Calculated properties

Formula & Space group & Functional & Surface energy γ [J m-2] \\
\hline
(105) Ta$_{3}$Mo$_{4}$Re$_{2}$Fe surface & P4/mmm & r²SCAN & 3.02 \\
(010) Be$_{2}$MoO$_{4}$ surface & Pnma & r²SCAN & 0.56 \\